Calculated properties

[RPBE] fcc Au, migration of the Re(Au)–V(Au) pair, path: the lowest for long-range travel (remark: the same calculation in PBEsol missed its lab check): migration volume (positive if pressure raises the barrier) = 5.8 Å3, lowest slope of migration energy vs. tensile biaxial strain in the (111) plane among hop orientations = -36 meV/%, dE_m/dε for in-plane biaxial strain, (111) plane (ε > 0 in tension, max. over orientations) = -15 meV/%, (∂Em/∂ε)_min over orientations, uniaxial stress along [100], tension positive = -63 meV/%, upper limit over orientations of the slope of hopping barrier versus tensile strain, uniaxial loading along [100] = 27 meV/%
[GGA-PBEsol] B1 ZrN, migration of the In(Zr)–V(Zr) pair, path: the lowest for long-range travel (remark: a rival form or path lies close; not checked against measurements): migration volume (positive if pressure raises the barrier) = 7.6 Å3, lowest slope of migration energy vs. tensile biaxial strain in the (001) plane among hop orientations = -278 meV/%, dE_m/dε for in-plane biaxial strain, (001) plane (ε > 0 in tension, max. over orientations) = -172 meV/%, (∂Em/∂ε)_min over orientations, uniaxial stress along [100], tension positive = -117 meV/%, upper limit over orientations of the slope of hopping barrier versus tensile strain, uniaxial loading along [100] = -27 meV/%
[GGA-PBEsol] quartz-type GeO2, interstitial Co (Co(i)) diffusion, path: the lowest for long-range travel along one line, charge +2 (remark: a rival form or path lies close; not checked against measurements): migration volume (positive if pressure raises the barrier) = -2.6 Å3
[RPBE] theta-TaN [P-6m2], P migration by the vacancy mechanism, path: the lowest for long-range travel within one plane, on N's site, paired with a vacancy of N (remark: a rival form or path lies close; a doubtful electronic state; not checked against measurements): migration volume (positive if pressure raises the barrier) = 1.8 Å3, biaxial strain sensitivity of the activation energy for migration, (001) plane, tension positive = -104 meV/%, (∂Em/∂ε)_min over orientations, uniaxial stress along [100], tension positive = -72 meV/%, upper limit over orientations of the slope of hopping barrier versus tensile strain, uniaxial loading along [100] = 33 meV/%
[GGA-PBEsol] C-type Sc2O3, interstitial Cu (Cu(i)) diffusion, path: the lowest for long-range travel, charge +2 (remark: a rival form or path lies close; not checked against measurements): migration volume (positive if pressure raises the barrier) = 1.7 Å3
[GGA-PBEsol] sapphire (Al2O3), interstitial C (C(i)) diffusion, path: the lowest for long-range travel, charge +4 (remark: depends on the cell's size; a rival form or path lies close; not checked against measurements): migration volume (positive if pressure raises the barrier) = 4.0 Å3, biaxial strain sensitivity of the activation energy for migration, (001) plane, tension positive = -281 meV/%, (∂Em/∂ε)_min over orientations, uniaxial stress along [100], tension positive = -178 meV/%, upper limit over orientations of the slope of hopping barrier versus tensile strain, uniaxial loading along [100] = 2 meV/%